Computed values

DD-RSH-CAM with spin-orbit coupling predicts that natisite-type Li2TiGeO5 has a theoretical bandgap of 7.78 eV.

DFT (r2SCAN) gives LiMn2Si2Te6 in P312, No. 149 a net magnetization of 0.82 Bohr magnetons per atom.

DFT (r2SCAN) gives Ni5Pt6 in P1, No. 1 a maximum local moment m_max of 1.05 μ_B, a saturation magnetisation μ_0M_s of 0.52 T, an absolute DOS spin polarization at EF of 57 % and an energy of the lowest non-ferromagnetic order relative to the ferromagnetic state of 50 meV per magnetic atom.

DFT (r2SCAN) predicts that Pt5Cd2AlSi7 in C2/c, No. 15 has a mass density of 9.30 g/cm3, a decomposition energy ΔEd (compound minus competing phases) of 6 meV per atom, a cohesion energy of 4.99 eV per atom and a DOS(EF) of 0.27 per eV per atom.

DFT (r2SCAN) predicts that the CaAl3(001) surface in Cmcm, No. 63 has a γ_surf of 0.71 J/m^2.

DFT (r2SCAN) gives FeNi8Ga3 in P4/mmm, No. 123 a net magnetization of 0.42 Bohr magnetons per atom.

hybrid DFT (HSE06) predicts that Sr3Lu(BO3)3 in P6_3mc, No. 186 has a theoretical bandgap of 5.44 eV.

DFT (r2SCAN) gives the GdIn7Se19S(100) surface in P2_1, No. 4 a γ_surf of 0.12 J/m^2.

hybrid DFT (HSE06) gives tetragonal LaOF in P4/nmm a theoretical bandgap of 6.36 eV.

DFT-PBEsol gives HgIn14Se14 in R3 a bulk modulus B0 of 13 GPa.

r2SCAN+rVV10 predicts that the MgAl2CS2(11-22) surface in P-3m1, No. 164 has an E_vac − E_VBM of 5.78 eV.

r2SCANh gives Ga23Sn6IrO48 in P1 a formation energy per atom of -1.98 eV per atom.

r2SCAN+U+rVV10 gives Co5O8 in P-3m1, No. 164 a mass density of 5.66 g/cm3 and a decomposition energy ΔEd (compound minus competing phases) of 126 meV per atom.

r2SCAN+rVV10 gives Li2SrCdAs2 in P3m1 a net magnetization of 0.00 Bohr magnetons per atom.

DFT (r2SCAN) gives Ti4Ni3Pd9 in P-6m2, No. 187 a bulk modulus B0 of 199 GPa.

DFT (r2SCAN) predicts that Ir2Nb9N8 in R3m has a V/N of 11.6 Å^3/atom.

DFT (r2SCAN) predicts that Li2Al2TiSi3O12 in P2_1, No. 4 has a V/N of 10.7 Å^3/atom.

r2SCAN+D4 gives H2Si2O3 in Ccc2, No. 37 a theoretical bandgap of 7.51 eV.

DFT (r2SCAN) gives Sc17SnSe18S18 in P-1, No. 2 a net magnetization of 0.00 Bohr magnetons per atom.

an estimate of Ce³⁺'s light (r2SCAN+U ΔSCF and a learned potential's force constants, scaled to measurement) predicts that BaSr2Ca2Si2N6 in C2/c, No. 15 has an estimated Ce³⁺ 5d–4f photoluminescence (PL) energy of 0.91 eV.

DFT (r2SCAN) gives the CaTiO3(11-20) surface in R3c, No. 161 an E_vac − E_VBM of 6.53 eV.

DFT (r2SCAN) predicts that Pb2AcBr2F5 in C2/m has a mass density of 7.76 g/cm3, a decomposition energy ΔEd (compound minus competing phases) of 43 meV per atom and a cohesion energy of 4.53 eV per atom.

hybrid DFT (HSE06) gives W2TeSe3 in Pm a theoretical bandgap of 0.00 eV.

DFT (r2SCAN) predicts that BiInO4 in P-421m has a V/N of 13.4 Å^3/atom.